Computed values

the reaction CHCHCCHC* → CHCCHC* + CH* on Ir(100) by r2SCAN+rVV10//rev-vdW-DF2 (remark: the same calculation in rev-vdW-DF2 missed its lab check) → reaction barrier measured from the adsorbed reactant 1.28 eV
sapphire (alumina), Ca_Al-C_Al, charge +1, spin 1/2, about C1 symmetry, nucleus: Al with 6 O at 1.80 to 2.00 Å, 1.8 Å from the atom with the most spin by r2SCAN on HSE06 geometries (remark: a lower, rearranged state exists; the isotropic part lacks core polarization) → ²⁷Al isotropic hyperfine coupling constant -19.2 MHz, ²⁷Al anisotropic hyperfine constant b (A∥ = a + 2b) 1.20 MHz